First-principles data

Crystal & System & Theory & Remark & Energy relative to AbC AbbA stacking [meV per unit cell] & Interlayer spacing between the facing atomic planes [Å] & Electrostatic potential step (vacuum above minus below) [mV] \\
\hline
parallel bilayer of GaSe-type AlSe on HfSe2 midway between AbC AbbA and AbC BccB stacking & atomic planes listed from the bottom, A/B/C for anions, layers strained to share one in-plane unit cell & r²SCAN+rVV10 & not checked against measurements & 18.59 & 3.380 & 71.0 \\